First-principles data

With PBEsol on HSE06 geometries, we obtain for a Na_i center in α-quartz SiO2 [P3221] (defect charge 0, electron spin 1/2, point symmetry ~C1) (remark: this charge is never the stable one) a spin population summed over all Na atoms of 0.01 electrons, a spin population summed over all O atoms of 0.44 electrons and a spin population summed over all Si atoms of 0.55 electrons.